1. ordered Na0.5Li0.5VO3 (C2/c, monoclinic), -2% (001) biaxial strain: PET-OMat-S (machine-learned potential) strain-induced change in total energy 1.679 meV per atom, average in-plane stress (tensile positive) -0.990 GPa
2. Pb2SO5 (C2/m, monoclinic): HSE06@PBE computed VBM–CBM gap 4.27 eV